Q: What does LDA give for trigonal TiSi3VC5 (space group No. 156) (same cell size and shape as TiSi3TaC5)?
A: The density of states within about 0.2 eV of the Fermi energy is 0.367 states/eV per atom and the maximum local spin moment is 0.000 Bohr magnetons.

Task: estimate the PBEsol result for tetragonal V7Ta (space group No. 139) ([001], [100] shear strain component = +1.5%).
Answer: density of states within about 0.2 eV of the Fermi energy 1.706 states/eV per atom, strain energy 0.295 meV/atom and shear stress component 0.435 GPa

Task: estimate the WC result for Ru5Ge2Si3 (space group P2/m) (on the lattice of Co5Ge2Si3).
Answer: density of states within about 0.2 eV of the Fermi energy 0.219 states/eV per atom

Task: estimate the r2SCAN+D3(BJ)-ATM result for rhombohedral IrAg2I6 (space group No. 148).
Answer: density of states within about 0.2 eV of the Fermi energy 0.981 states/eV per atom